LaLu₃S₈ (P1, No. 1)
functional: DFT (r2SCAN)
harmonic average of the effective mass of holes over crystal directions: 1.046 m_e